First-principles data

With r²SCAN, we obtain for NiLa₂As₂ [P6₃/mmc, no. 194] a formation energy of -1.42 eV per atom.
With r2SCAN+rVV10, we obtain for C₁₂H₁₀N₂O₇S₂Zn₂ [P1̄, no. 2] a formation energy of -0.50 eV per atom.
With r²SCAN, we obtain for GaPd₄Ba₂Ge₃ [P4̄m2, no. 115] a formation energy of -0.68 eV per atom.
Calculations on In₂CsCl₃ [Pmc2₁, no. 26] with r2SCAN+rVV10 yield a formation energy of -1.42 eV per atom.
Calculations on AgPd₂Mg₃Y₃ [P6̄2m, no. 189] with r²SCAN yield a formation energy of -0.55 eV per atom.
Calculations on Sr2Pd [C2/m] with r2SCAN+rVV10 yield a formation energy of -0.42 eV per atom.
Calculations on Nb₃K₃Si₂O₁₃ [P6̄2c, no. 190] with r²SCAN yield a formation energy of -2.87 eV per atom.
With r2SCAN+U, we obtain for PuCsHBr₆ [P1, no. 1] a formation energy of -1.41 eV per atom.